Q: What does RPBE//rev-vdW-DF2 give for H abstraction from adsorbed AlH$_{3}$(N(CH$_{3}$)$_{3}$), giving AlH$_{2}$(N(CH$_{3}$)$_{3}$)* + H*, on Ru(0001) (remark: it probably has a faster way to split)?
A: The activation barrier from the adsorbed reactant is 0.12 eV and the energy of the transition state relative to the gas-phase reactant is -2.91 eV.

Q: What does harmonic transition-state theory on r²SCAN+rVV10//rev-vdW-DF2 give for the reaction SiH3N(CH3)2* → N(CH3)2* + SiH3* on Si-terminated tetragonal MoSi2(112) precovered with 12.1 O per nm² (simulation cell of 1.24 nm² in the surface plane) (remark: the same calculation in rev-vdW-DF2 missed its lab check on clean surfaces' barriers; the surface itself rearranges; the layer has a lower arrangement that the search missed; may include a further rebuilding of the surface; may be too fast, as any rise to the separated fragments isn't counted)?
A: The log10 of the forward rate constant in s⁻¹ (200 °C) is -2.4, the log10 of the forward rate constant in s⁻¹ (300 °C) is 0.3 and the log10 of the forward rate constant in s⁻¹ (400 °C) is 2.1.

Task: estimate the HSE06 on r²SCAN geometries result for an O atom (bonded to 2 In and 1 Ga; 2.72 Å from the defect) at interstitial H (charge -1; as H on metal; nearest metals In at 1.8 Å, Ga at 2.3 Å, Ga at 2.9 Å, In at 3.0 Å and Ga at 3.2 Å) in amorphous In-Ga oxide (In:Ga = 1:1) (remark: such values missed their lab check; a learned potential made the glass; usually not the lowest form at this charge).
Answer: quadrupole coupling C_Q of ¹⁷O 5.25 MHz

Q: What does ωB97M-V/SMD//B3LYP-D4 with 12 explicit outer waters plus a DLPNO-CCSD(T) correction found without them give for the aqueous deprotonation reaction [ZnCl(H$_{2}$O)$_{5}$]⁺ → [ZnCl(OH)(H$_{2}$O)$_{2}$] + H⁺ + 2 H$_{2}$O (remark: the same calculation in ωB97M-V/SMD missed its lab check; the method's mean absolute error on like measurements is 1.9 log units)?
A: The pKa at 25 °C is 4.5.

Q: What does DFT (r2SCAN) give for wurtzite AlN with Lu on 16.7% of the cation sites ((0001) film at -3% biaxial strain, one quasi-random Al40Lu8N48 cell, single domain) (remark: not checked against measurements)?
A: The piezoelectric constant e33 is 1.08 C/m², the piezoelectric constant e31 is -0.75 C/m², the piezoelectric constant e15 is -0.54 C/m² and the piezoelectric constant e31,f of a clamped film is -1.13 C/m².

Q: What does RPBE on r²SCAN+rVV10 geometries give for one Ag adatom on unsupported monolayer 1H-MoS$_{2}$ with both S sites of one vertical column occupied by O (remark: the same calculation in r2SCAN+rVV10 missed its lab check)?
A: The binding energy (at its deepest site, against the free atom, positive if bound) is 0.09 eV, the energy relative to the free atom (at the transition state for passing through) is 6.44 eV, the energy relative to an adatom on the pristine sheet (at its deepest site) is 0.07 eV and the energy relative to an adatom on the pristine sheet (at the transition state for passing through) is 6.59 eV.

Task: estimate the one-shot HSE06 on r²SCAN+rVV10 orbitals and geometries result for an isolated slab with 6 metal-atom layers built from bulk P21/c HfO$_{2}$ in the (001) orientation (1 HF adsorbed on each surface per 26 Å² cell) (remark: not checked against measurements; sensitive to the arrangement of H; the k-mesh can miss a band edge).
Answer: ionisation energy (mean of both faces) 8.68 eV, electron affinity (mean of both faces) 2.75 eV and calculated band gap (counting any surface states) 5.93 eV

Task: estimate the DFT (r2SCAN) result for an O atom (bonded to 1 Ga and 2 Zn; 2.64 Å from the defect) at an O vacancy (charge 0; the missing O was bonded to 2 Ga and 1 Zn; nearest metals Ga at 1.4 Å, Zn at 1.8 Å, Ga at 2.1 Å, Ga at 3.3 Å and Zn at 3.3 Å) in non-crystalline Ga-Zn oxide of metal composition Ga:Zn = 1:1 (remark: such values missed their lab check; a learned potential made the glass).
Answer: quadrupole coupling C_Q of ¹⁷O 4.61 MHz and field-gradient asymmetry η 0.66

Task: estimate the transition-state theory on HSE06-D3(BJ)//r²SCAN+rVV10 result for the reaction SiHCl* → SiCl* + H* (decomposition of an adsorbed fragment; the group's H moves to a surface Ge atom that is bonded to its site) bridging neighbouring atoms of two dimers in one row (Ge and Ge) on otherwise clean silicon (001)-(2×1) surface whose top atomic layer is germanium (2.36 nm² slab cell) (remark: r2SCAN+rVV10 missed its lab check on barriers; a state with two lone dangling bonds may have a lower, spin-polarized form).
Answer: log10 of the rate constant of crossing the barrier in s⁻¹ (from the start of the path, 400 °C) 6.0, log10 of the rate constant of crossing the barrier in s⁻¹ (from the start of the path, 600 °C) 7.7, log10 of the rate constant of crossing the barrier in s⁻¹ (from the start of the path, 800 °C) 8.8 and log10 of the rate constant of crossing the barrier in s⁻¹ (from the start of the path, 1000 °C) 9.6

Q: What does DFT (r2SCAN) give for monoclinic (P21/c) ZrO2 (clamped to the polar phase's (001) plane at 0% biaxial strain, in its own lowest orientation) (remark: not checked against measurements)?
A: The calculated band gap is 4.18 eV.

Task: estimate the DFT-PBEsol result for the Sn–vacancy complex (SnSi–VSi) in 4H-carborundum (space group P6$_{3}$mc) (most stable configuration on the diffusion path) (remark: a rival form or path lies close; not checked against measurements).
Answer: relaxation volume (charge -2, Fermi level at the valence band top) 12.3 Å³ and relaxation volume (charge -2, Fermi level at the conduction band bottom) 11.9 Å³

Q: What does r²SCAN+rVV10 give for wz-AlN:Ca,Hf with 16.7% Ca and 16.7% Hf as percentages of all cation sites (no applied stress, one SQS realization with cell contents Al$_{32}$Ca$_{8}$Hf$_{8}$N$_{48}$) (remark: this method missed its lab check)?
A: The electromechanical coupling kt² is 10.9 %.